First-principles data

- Cl-terminated Si(100)-(2×1), one Cl per dimer atom, etch step (*O)2(*SiCl)SiCl + HCl(g) → (*O)2SiCl2 + *SiHCl (HCl breaking the Si-Si dimer bond; O inserted in two of its back bonds), 1.18 nm^2 surface supercell: ωB97M-V//r²SCAN+rVV10 (remark: r2SCAN+rVV10 missed its lab check on barriers) intrinsic barrier from the adsorbed state 2.01 eV, transition-state energy relative to the separated reactants 1.87 eV, reverse activation energy 2.78 eV, overall barrier height, max(E$_j$ − E$_i$) for state j after state i 2.01 eV
- Al(CH$_3$)$_3$I* dissociation to Al(CH$_3$)$_3$* + I* at the (111) surface of molybdenum: optB88-vdW//rev-vdW-DF2 (remark: this method puts whole depositions too far uphill) reaction energy relative to isolated adsorbed species, without coadsorbate interactions -1.97 eV
- amorphous InGaZnO$_4$ quenched at 270 K/ps, O atom (bonded to 1 In and 2 Ga; 3.12 Å from the defect) at interstitial H (charge -1; as a hydroxyl; nearest metals In at 2.5 Å, In at 2.5 Å, In at 2.8 Å, Zn at 2.8 Å and In at 3.0 Å): r²SCAN (remark: not checked against measurements; a learned potential made the glass; metals trap two of the electrons, and in HSE06 such forms are almost never as stable as charge +1; without the cell's charged background, about 0.2 eV higher per unit of positive charge; with the core hole its sign may differ) initial-state ΔBE(O 1s) vs. the O mean in the defect-free film 0.42 eV, O 1s BE shift (initial state only, same atom, defective minus pristine) 0.00 eV
- Al(CH$_3$)ClF(ads) → Al(CH$_3$)F(ads) + Cl(ads) on IrAl(110) with mixed Al/Ir termination: harmonic transition-state theory on optB88-vdW//rev-vdW-DF2 (remark: the same calculation in rev-vdW-DF2 missed its lab check on barriers) log10 of the forward rate coefficient in s⁻¹ at 200 °C 9.1, log10 of the forward rate coefficient in s⁻¹ at 300 °C 9.8, log10 of the forward rate coefficient in s⁻¹ at 400 °C 10.2, log10 of the reverse reaction rate per site in s⁻¹ at unit coverages and 300 °C 10.2, log10 of the reactive sticking probability at 300 °C 0.0
- B1 magnesia, oxygen-site chlorine, charge +1, atom: Mg with 5 O at 1.94 to 2.12 Å and 1 Cl at 2.32 Å, 2.3 Å from the defect: r²SCAN ΔSCF (remark: such values missed their lab check, which had only other elements; the frozen core may make Mg's shifts 10 to 20% too large) Mg 2p core-level shift relative to the perfect crystal 0.67 eV, Mg 2p BE shift due to initial-state effects, relative to the perfect lattice 0.75 eV, final-state contribution to the Mg 2p core-level shift relative to the perfect crystal -0.08 eV
- β-Si$_3$N$_4$(0001) slab capped with 6.0 NH$_2$/nm² and 6.0 NH/nm², etch step (*N)2GeF2 + HCl(g) → (*N)GeClF2 + *NH (HCl breaking the Ge-N back bond; once the site has reacted with 1 HF; Ge in place of the reacting Si atom; the site also has a dative bond to *NH2), supercell cross-section 1.50 nm²: r²SCAN+rVV10 highest occupied level of the slab relative to the vacuum level before reaction -4.73 eV, slab LUMO energy vs. vacuum before the reaction step -0.80 eV
- a single Rh adatom at a B step (with a triangular microfacet), with Ag in every second site of its edge, of Rh(111): PBEsol (remark: the adatom is metastable, as it's lower once it enters or rearranges the surface; the added element's arrangement is assumed) energy at the lower step edge relative to the terrace -0.922 eV
- bare Cu(111) slab, reaction C2H3O2* + H2 → AcOH + H* at a full inhibitor layer of acetic acid (bound by AcOH → C2H3O2* + ½ H2; 6.7 per nm²), simulation cell cross-section 1.48 nm²: r²SCAN+rVV10 (remark: this method missed its lab check on layers' densities and losses) overall reaction energy, separated reactants to separated products (annealed surface) 0.64 eV
- gas-phase dissociative electron attachment e⁻ + AlMe(NCO) → Al(NCO)⁻ + CH3: PBE0-D3(BJ)//ωB97X-D3(BJ) (remark: not checked against measurements) 0 K thermochemical threshold energy 1.27 eV
- SiH2 adsorbed on Ni(111): RPBE//rev-vdW-DF2 (remark: the same calculation in rev-vdW-DF2 missed its lab check) ΔE$_{form}$ (ref. SiH$_4$(g) and H$_2$(g)) -0.85 eV
- glassy SiO$_2$ of low density, reaction Si-O + HF → Si-F + H-O of one molecule with one Si-O bond, one 1.61 Å bond taken as typical, in a 146° Si–O–Si linkage with 4 O on the attacked Si and 2 Si on the leaving-group O, on reaching the transition state: r²SCAN+rVV10 (remark: the glass is a bond-switching model; the attacked bond doesn't fully break) imaginary vibrational frequency with the remaining glass atoms frozen 433 cm^-1, internuclear distance r between the attacked silicon and the leaving oxygen 1.75 angstrom, distance between the attacked Si and the F of the molecule 1.91 angstrom, internuclear distance r from the transferred H to the F of the attacking molecule 1.25 angstrom, separation between the departing oxygen and the hydrogen being transferred 1.13 angstrom
- cubic tantalum metal (Ta) [Im-3m], one-dimensional strain normal to (111), laterally clamped: r²SCAN (remark: past the first instability in r2SCAN) volumetric strain at a tensile strain of 45% 45.0 %, volumetric strain at a tensile strain of 48% 48.0 %, volumetric strain at a tensile strain of 51% 51.0 %, volumetric strain at a tensile strain of 54% 54.0 %
- gaseous Ir(SiH3), name: (silyl)iridium: B2GP-PLYP-D3(BJ)//ωB97X-D3(BJ) (remark: the singlet is spin-contaminated, so the true gap is probably about twice this) E(singlet) − E(triplet) 0.25 eV
- amorphous multicomponent oxide with In, Ga and Zn cations in a mole ratio of 4:2:3, O atom (bonded to 1 In, 1 Ga and 1 Zn; 3.22 Å from the defect) at an O vacancy holding one H (charge -1; as H on metal; the missing O was bonded to 1 In, 1 Ga and 1 Zn; nearest metals Ga at 1.4 Å, In at 1.8 Å, Zn at 2.2 Å, In at 3.2 Å and Zn at 3.3 Å): r²SCAN (remark: not checked against measurements; a learned potential made the glass; it may ionize in a larger cell; metals trap two of the electrons, and in HSE06 such forms are almost never as stable as charge +1; without the cell's charged background, about 0.2 eV higher per unit of positive charge; with the core hole its sign may differ) initial-state ΔBE(O 1s) vs. the O mean in the defect-free film -0.10 eV, O 1s BE shift (initial state only, same atom, defective minus pristine) 0.12 eV
- substitutional B at the Si site 3.4 Å below the Si/Ti-terminated TiSi(210) surface, axes b < c < a: rev-vdW-DF2 (remark: this method missed its lab check on pure metals) substitutional incorporation energy (B source: gaseous BH$_3$ minus 3/2 H$_2$, Si sink: crystalline Si) -0.69 eV, solute segregation energy (zero at the corresponding site 5.0 Å deep, negative where this site is more stable) -0.12 eV
- aqueous oxidation of the Si-H bond of Si-H at a corner of a ten-atom cage cut from silicon and capped with H, as on a (111) face (a cluster model of silicon) by H2O2, microsolvated by 3 additional H2O, c(etchant) = 1 mol/L, oxidation in multiple steps: ωB97M-V/SMD//B3LYP-D4 (remark: this method missed its lab check) gas-phase electronic contribution to the activation free energy at 25 °C 64.7 kJ mol⁻¹, solvation contribution to the Gibbs free energy of activation (implicit solvent, 25 °C) 32.9 kJ mol⁻¹, ZPE correction to the activation free energy at 25 °C -4.8 kJ mol⁻¹, thermal enthalpy part of the Gibbs energy barrier at 25 °C 1.7 kJ mol⁻¹, activation entropy term −TΔS‡ at 25 °C 51.0 kJ mol⁻¹
- one Br atom filling a monovacancy 2.3 Å beneath the Ru(10-11) surface: rev-vdW-DF2 (remark: this method missed its lab check on pure metals; metastable, as the impurity lies over 1 eV lower away from the site) Br-for-Ru substitutional energy with μ(Br) = E(HBr, gas) − ½E(H$_2$, gas) and μ(Ru) = E(solid Ru) per atom 4.35 eV, solute segregation energy (zero at the corresponding site 4.4 Å deep, negative where this site is more stable) 0.22 eV
- Au on Ti's site in amorphous Ti42C17N41, mean over sites: RPBE on r²SCAN geometries (remark: not checked against measurements; a learned potential made the glass; some hops don't start from their lowest state; only 2 sites gave a value; sites were chosen for an easy hop of the host's atom) hopping barrier to a neighbouring vacant Ti site 0.21 eV
- Pca2_1 ZrO$_2$:(La,Ga) with 6.25% La and 6.25% Ga on the cation sublattice and 3.12% charge-compensating V_O on the O sublattice, fully relaxed Zr$_{28}$La$_2$Ga$_2$O$_{62}$ supercell, one special quasi-random structure: r²SCAN (remark: not checked against measurements; the polar phase is strongly distorted) Hill average of the bulk modulus, K$_H$ 177 GPa, modulus of rigidity (Hill average) 65 GPa
- cubic aluminium phosphide (AlP) [F-43m], Ge substituting for P at an intrinsic stacking fault (ISF) on (111), charge state -1: PBEsol on rescaled r²SCAN geometries (VASP) (remark: not checked against measurements; uncertain by about 0.005 eV from the potential step across the fault) dopant segregation energy at the site closest to the fault plane, taken from the side of the polar fault with the lower dopant energy, negative values meaning segregation is favored 0.008 eV, minimum segregation energy over sites near the planar fault, for the side of the polar fault on which the defect has the lower energy, negative if bound to the fault -0.009 eV
- gaseous SnMe3Br⁻, doublet, anion of: bromotrimethyltin: ωB97X-D3(BJ) largest C–Sn–C bond angle 102 degrees
- Al4Ca [I4/mmm], r2SCAN structure: LAK + Boltzmann transport with a constant mean free path (remark: the same calculation in r2SCAN missed its lab check; the mean Hall coefficient's sign depends on the scattering that is assumed; so anisotropic that a polycrystal's value can lie far from the mean) ordinary R$_H$ (B ∥ a, B → 0, 295 K) -3.76 ×10⁻¹⁰ m³/C, 295 K low-field ordinary Hall coefficient (B along c, electrons negative, holes positive) -1.12 ×10⁻¹⁰ m³/C, directional mean of the ordinary Hall coefficient for ω$_{cτ}$ ≪ 1 at 295 K (R$_H$ < 0 for electrons) -2.88 ×10⁻¹⁰ m³/C
- amorphous In-Ga-Zn oxide (In:Ga:Zn = 1:3:2), O atom (bonded to 4 Zn; 2.89 Å from the defect) at interstitial H (charge -1; as a hydroxyl; nearest metals Ga at 2.4 Å, Ga at 2.5 Å, Zn at 2.6 Å, Zn at 2.7 Å and In at 2.8 Å): r²SCAN (remark: not checked against measurements; a learned potential made the glass; metals trap two of the electrons, and in HSE06 such forms are almost never as stable as charge +1; without the cell's charged background, about 0.2 eV higher per unit of positive charge; with the core hole its sign may differ) initial-state ΔBE(O 1s) vs. the O mean in the defect-free film -0.29 eV, O 1s BE shift (initial state only, same atom, defective minus pristine) -0.03 eV
- amorphous multicomponent oxide with In, Ga and Zn cations in a mole ratio of 2:1:1, Ga atom (bonded to 4 O at 1.83 to 1.88 Å), non-defective cell, melt-quench realization 3: r²SCAN (remark: such values missed their lab check; a learned potential made the glass) ⁷¹Ga C_Q -13.7 MHz, η$_Q$ 0.67